Calculated properties

| Compound | Case | Theory | Remark | Result |
|---|---|---|---|---|
| the reaction CHCHCCHO* + O* → CHCHCCO* + OH* on Rh(100) | - | RPBE//rev-vdW-DF2 | not checked against measurements | reaction energy (each species adsorbed separately) -0.17 eV |
| step MoI* → Mo* + I* on the Si-terminated Mo3Si(110) surface with a Si precoverage of 11.8 nm⁻² | 1.35 nm² cell | RPBE//rev-vdW-DF2 | this method puts whole depositions too far uphill; the surface itself rearranges | reaction energy (each species adsorbed separately) 0.20 eV |
| HCOOH* → COOH* + H* on Mo(321) already carrying 6.3 × 10¹⁴ Br adatoms/cm² | 1.11 nm² cell | optB88-vdW//rev-vdW-DF2 | not checked against measurements | reaction energy (each species adsorbed separately) -0.55 eV |
| CCCH2CH2C(O)O* dissociation to CCCH2CHC(O)O* + H* at the (100) surface of iridium | - | RPBE//rev-vdW-DF2 | not checked against measurements | reaction energy (each species adsorbed separately) 0.40 eV |
| SiCl2N(CH3)2(a) → N(CH3)2(a) + SiCl2(a), Ti5Si3(0001), Si/Ti termination | - | RPBE//rev-vdW-DF2 | not checked against measurements; the program warned about an electronic state | reaction energy (each species adsorbed separately) 0.01 eV |
| Si(110), with one H on each top Si atom | etch step (*Si)Si(OH)3 + HF(g) → *SiH + SiF(OH)3(g) (HF breaking the last Si-Si back bond; once the site has reacted with 2 H2O), 1.25 nm² cell | HSE06-D3(BJ)//r²SCAN+rVV10 | not checked against measurements; may include the relief of strain in an etched pit | reaction energy (from the separated reactants to the separated products) -2.64 eV; reaction energy (from the separated reactants to the adsorbed products, before desorption) -2.97 eV; desorption energy of the gaseous product 0.33 eV |
| CH3CH2OH* → CH3CH2O* + H* on Ru(0001) already carrying 5.9 × 10¹⁴ Cl adatoms/cm² | 1.02 nm² cell | optB88-vdW//rev-vdW-DF2 | not checked against measurements | reaction energy (each species adsorbed separately) 0.08 eV |
| decomposition of AlH(CH3O)* to AlH* + CH3O* on D0₂₃-structured (I4/mmm) ZrAl3(110) with Al termination | - | RPBE//rev-vdW-DF2 | this method puts whole depositions too far uphill | reaction energy (each species adsorbed separately) 0.14 eV |
| reaction Ni(acac)2* → Ni(CH3C(O)CHC(CH2)O)(acac)* + H* on Al-terminated NiAl(100) | acac: acetylacetonate | rev-vdW-DF2 | this method puts whole depositions too far uphill | reaction energy (each species adsorbed separately) -0.50 eV |
| SiBrCl2* → SiCl2* + Br* on Si-terminated HfSi(210) (b < c < a) | - | RPBE//rev-vdW-DF2 | not checked against measurements | reaction energy (each species adsorbed separately) -0.22 eV |
| Hf(CH3O)(CH3)(a) → Hf(CH3)(a) + CH3O(a), HfN(100), Hf/N termination | - | r²SCAN+rVV10//rev-vdW-DF2 | this method puts whole depositions too far uphill | reaction energy (each species adsorbed separately) 1.06 eV |
| α-cristobalite SiO2(101) with 4.9 single silanols per nm² | reaction O-Mn(C5H5)* + N2H4 → O-Mn(NHNH2)* + CpH (co-reactant's ligand exchange; following O-H* + MnCp2 → O-Mn(C5H5)* + CpH; the grafted Mn is bonded to one O and one OH of the surface), 1.63 nm² cell | ωB97M-V//r²SCAN+rVV10 | not checked against measurements; other bonds change too; the reference surface isn't in its lowest form | reaction energy (from the separated reactants to the separated products) 0.44 eV; reaction energy (from the separated reactants to the adsorbed products, before desorption) -0.47 eV; desorption energy of the gaseous product 0.91 eV |
| a-Si:H with 10 at.% H (H12Si108 model) | reaction Si-H + NH3 → Si-NH2 + H2 of one molecule with one Si-H bond, at one 1.5 Å bond picked for a low transition state, with the attacked Si bonded to H at 1.50, Si at 2.35, Si at 2.36 and Si at 2.38 Å, and the leaving H to 1 Si | r²SCAN+rVV10 | this method missed its lab check on reaction energies; a learned potential made the glass; some cells of the glass have a lower form | reaction energy (from the free gas and the empty glass, with the by-product removed to the gas, negative if favourable) -0.41 eV |
| otherwise hydrogen-covered Si0.25Ge0.75(001)-(2×1) surface, epitaxially strained to the Si lattice parameter (−3.0%) | reaction Cl* + H* → HCl(g) (recombinative desorption) at neighbouring atoms of two dimers in one row (Si-Cl and Si-H), 2.36 nm² cell | rev-vdW-DF2//r²SCAN+rVV10 | not checked against measurements; one random arrangement of the alloy | reaction energy (to the separated products) 3.13 eV |
| bare m-WO3(001) | reaction H2 → H* + H* (dissociative adsorption), 1.08 nm² cell | rev-vdW-DF2//r²SCAN+rVV10 | not checked against measurements; charge probably enters the slab's conduction band, so it's sensitive to the k-mesh and method | reaction energy (from the separated reactants to the product, at the best site found) -0.41 eV |
| reaction MoH2Cp2* + H* → MoHCp2* + H2* on Mo/N-terminated β-Mo2N(001) | - | r²SCAN+rVV10//rev-vdW-DF2 | this method puts whole depositions too far uphill; an adsorbate's ring lies on the surface, and has nearly left its metal | reaction energy (each species adsorbed separately) 0.58 eV |
| CH3CH2CHC* dissociation to CH3CHCHC* + H* at the (111) surface of platinum | - | rev-vdW-DF2 | not checked against measurements | reaction energy (each species adsorbed separately) 0.07 eV |
| surface reaction CHOH* → CH* + OH* on η2 CuAl(001) (Al/Cu termination, b < c < a setting) | - | optB88-vdW//rev-vdW-DF2 | not checked against measurements | reaction energy (each species adsorbed separately) -1.49 eV |
| β-phase Si3N4(0001) at coverages of 6.0 NH2 nm⁻² and 6.0 NH nm⁻² | reaction N-Si(SiCl3)Cl2* + NH2 → N-Si(SiCl3)Cl(NH2)* + Cl (ligand's substitution by a radical; following N-H* + Si2Cl6 → N-Si(SiCl3)Cl2* + HCl; the grafted Si is bonded to one NH of the surface; SiCl3 = trichlorosilyl), 1.50 nm² cell | rev-vdW-DF2//r²SCAN+rVV10 | not checked against measurements; a state is metallic, and so sensitive to the k-mesh | reaction energy (from the separated reactants to the adsorbed products, before desorption) -1.61 eV; desorption energy of the gaseous product 1.61 eV |
| hydrogenated amorphous silicon carbonitride (SiCN:H) with 21% H (modelled as Si46N32C26H28) | reaction Si-N + H2 → Si-H + H-N of one molecule with one Si-N bond, lowest found in a search over such bonds | PBE0-D3(BJ) on r²SCAN+rVV10 geometries | the same calculation in r2SCAN+rVV10 missed its lab check on reaction energies; the glass is a bond-switching model; this glass's gap and easiest reactions may be those of defects | reaction energy (from the free gas and the empty glass, negative if favourable) -1.03 eV |
| reaction Zr(CH3O)(MeCp)* → Zr(MeCp)* + CH3O* on Si-terminated ZrSi2(021) (axes c < a < b) | - | RPBE//rev-vdW-DF2 | this method puts whole depositions too far uphill | reaction energy (each species adsorbed separately) -0.42 eV |
| AlN(10-10) slab, otherwise clean | reaction OH* → O* + H* (decomposition of an adsorbed fragment; the group's H moves to a surface N atom that is three or more bonds from its site, and its O atom bonds to a surface Al atom that is two bonds from its site) at two bonded surface atoms (Al-OH and N-H), 1.23 nm² cell | rev-vdW-DF2//r²SCAN+rVV10 | not checked against measurements | reaction energy 0.10 eV |
| amorphous Si44O66 cell representing SiOₓ at x = 1.5 | reaction Si-O + H2 → Si-H + H-O of one molecule with one Si-O bond, at one 1.65 Å bond picked for a low product, with the attacked Si bonded to 2 O and 2 Si, and the leaving O to 2 Si at an angle of 153° to the bond | PBE0-D3(BJ) on r²SCAN+rVV10 geometries | the same calculation in r2SCAN+rVV10 missed its lab check on reaction energies; the glass is a bond-switching model | reaction energy (from the free gas and the empty glass, negative if favourable) 0.52 eV |
| reaction Ni(CH3NC(CH3)NCH2)(Me-amd)* → Ni(Me-amd)* + CH3NC(CH3)NCH2* on Ni/Si-terminated NiSi(010) (axes b < a < c) | Me-amd: N,N'-dimethylacetamidinate | rev-vdW-DF2 | this method puts whole depositions too far uphill; the surface itself rearranges | reaction energy (each species adsorbed separately) -1.27 eV |
| non-crystalline InGaZnO4 | reaction Zn-O + H2 → Zn-H + H-O of one molecule with one Zn-O bond, lowest found in a search over such bonds | r²SCAN on r²SCAN+rVV10 geometries | the same calculation in r2SCAN+rVV10 missed its lab check on reaction energies; a learned potential made the glass; the search is unsure in glasses with a metal; reducing the cations instead may be far more favourable; includes a lasting rearrangement of the glass | reaction energy (from the free gas and the empty glass, negative if favourable) -0.20 eV |
| decomposition of SiH2CH3* into SiHCH3* and H* over Si/Ti-terminated TiSi2(131) in the C54 phase (lattice constants ordered a < b < c) | - | rev-vdW-DF2 | not checked against measurements | reaction energy (each species adsorbed separately) -0.06 eV |
| dissociation of adsorbed AlH(CH3)2Cl into adsorbed AlH(CH3)Cl and CH3 on the (101) surface of θ-CuAl2, Al/Cu-terminated | - | rev-vdW-DF2 | this method puts whole depositions too far uphill; a bond is so stretched that an adsorbate may be little more than its pieces | reaction energy (each species adsorbed separately) -0.06 eV |
| elementary reaction SiH2Cl2* → SiHCl2* + H* on Si-terminated WSi2(112) (tetragonal phase) at a preadsorbed Si coverage of 14.5 nm⁻² | 1.24 nm² cell | rev-vdW-DF2 | not checked against measurements; the surface itself rearranges; the layer rearranges into a lower form than its reference; an adsorbed state may be short-lived; the search may have missed a lower arrangement of the layer | reaction energy (each species adsorbed separately) -1.19 eV |
| splitting of surface-bound Si3H8 into adsorbed SiH3SiH2SiH2 and one hydrogen adatom on the silicon-terminated (112) face of tetragonal MoSi2 precovered with 6.5 bromine atoms per square nanometer | 1.24 nm² cell | optB88-vdW//rev-vdW-DF2 | not checked against measurements; the surface itself rearranges; the layer rearranges into a higher form than its reference, and a lower one may exist; the layer has a lower arrangement that the search missed | reaction energy (each species adsorbed separately) 0.07 eV |
| germanium (100) surface in the 2×1 reconstruction with one hydrogen atom at each end of every dimer | etch step (*Ge)Ge(OH)3 + H2O(g) + NH3(g) → *GeH + Ge(OH)4(g) + NH3(g) (H2O breaking the last Ge-Ge back bond, with NH3 as the proton's relay; once the site has reacted with 2 H2O), 1.28 nm² cell | RPBE//r²SCAN+rVV10 | not checked against measurements; may include the relief of strain in an etched pit | reaction energy (from the separated reactants to the separated products) -0.37 eV; reaction energy (from the separated reactants to the adsorbed products, before desorption) -0.09 eV; desorption energy of both gaseous products -0.28 eV |
| C2H4(ads) → CH2CH(ads) + H(ads) on Al-terminated Ni2Al3(10-11) | - | r²SCAN+rVV10//rev-vdW-DF2 | not checked against measurements | reaction energy (each species adsorbed separately) 0.29 eV |
| clean Ge(001)-(2×1) apart from the reaction site | reaction F* + H* → HF(g) (recombinative desorption) at facing atoms of two dimer rows (Ge-F and Sn-H), 2.56 nm² cell | r²SCAN+rVV10 | not checked against measurements | reaction energy (to the separated products) 0.93 eV; reaction energy (to the adsorbed products, before desorption) 0.65 eV; desorption energy of the gaseous product 0.28 eV |